First-principles data

formula  symmetry  case  functional  calculated band gap [eV]  lab value
trigonal Ru2Al2Ge  P-3m1  at the lattice parameters of Co2Al2Ge  HSE06 hybrid DFT  0.0  -
YSc3Ga2N6  P2/m  -  HISS  2.3  -
rhombohedral Ba2Ni2In  R-3m  at a pressure of 1 GPa  r2SCAN meta-GGA  0.0  -
hexagonal CsLuO2  P63/mmc  at the lattice parameters of RbLuO2  PBEsol0  4.7  -
HfZr2Rh6Ga3  Immm  at 5 GPa  HSE06 hybrid DFT  0.0  -
orthorhombic Cs2Te  Pnma  -  r2SCAN meta-GGA  2.3  band gap = 3.2 eV (p-type)
Mo3Cr  Pm-3n  -  M06-SX  0.0  -
monoclinic K3RbGe2As4  Cm  [100] axis strained by +2%, remaining dimensions unchanged  DD-r2SCANH  2.0  -
AuCu4In  F-43m  -  r2SCAN meta-GGA  0.0  -
tetragonal CoAl3  P4/mmm  at the lattice parameters of TiAl3  WC  0.0  -
trigonal BaBi2O6  P-31m  -  mBJ  2.7  optical gap = 2.6 eV (diffuse reflectance)
cubic Sc3GaO  Pm-3m  -  DFT (PBEsol)  0.0  -